Simulation summary

r2SCAN run on Nb7Bi (Im-3m) finished: E_f = 0.03 eV atom⁻¹
r2SCAN run on MnRhTe (F-43m) finished: E_f = -0.45 eV atom⁻¹